Simulation summary

| Compound | Case | Method | Remark | Result |
|---|---|---|---|---|
| ZnO | N-on-O substitution next to a vacancy on the Zn sublattice (N_O–V_Zn), net magnetization 1 μB (q = 0), 2 μB (q = -1), metastable geometry for q = 0 | DD-r2SCAN | one charge is never the lowest (negative U); may be a broken-symmetry spin state; such values missed their lab check | vertical emission energy for radiative electron capture at charge state 0 1.13 eV; optical ionization energy (vertical) for electron detrapping from charge -1 2.87 eV; vertical transition energy for radiative hole capture, initial charge state -1 0.48 eV; vertical valence-band-to-defect transition energy, initial charge 0 2.22 eV |
| zircon-type ZrSiO4 | La-on-Zr substitution next to a vacancy on the O sublattice (La_Zr–V_O), charge 0, spin 1/2, about Cs symmetry, nucleus: Zr with 7 O at 2.06 to 2.26 Å, 3.17 Å from the atom with the most spin | PBEsol on HSE06 geometries | this charge is never the stable one | CQ(⁹¹Zr) -44.2 MHz; net spin within the atom's Voronoi cell 0.059 electrons |
| the gas-phase ligand exchange SiHCl(CH2CH3)2 + Zn(C2H5)2 → SiH(CH2CH3)3 + Zn(C2H5)Cl | - | CCSD(T)//ωB97X-D3(BJ) | not checked against measurements | enthalpy of reaction at 298 K -57.0 kJ/mol |
| loss of one H atom from adsorbed HCN to the surface, forming CN* and H*, on Al-terminated Ni2Al3(10-11) | - | harmonic transition-state theory on rev-vdW-DF2 | this method missed its lab check on barriers | log10 k_fwd (s⁻¹) at 200 °C -0.1; log10 k_fwd (s⁻¹) at 300 °C 2.3; log10 k_fwd (s⁻¹) at 400 °C 4.0; log10 of the site-normalized backward rate constant in s⁻¹ at unit coverages, 300 °C 5.3; log10 of the reactive sticking coefficient at 300 °C 0.0 |